DFT results

compound & case & functional & remark & shortest interfacial F-W bond, adsorbate F to substrate W [angstrom] \\
\hline
WF6 adsorbed on bare WC(0001), ending in W & coverage 1.14 per nm², intact & rev-vdW-DF2 & at best metastable, as a reacted form is lower in r2SCAN+rVV10 & 2.11 \\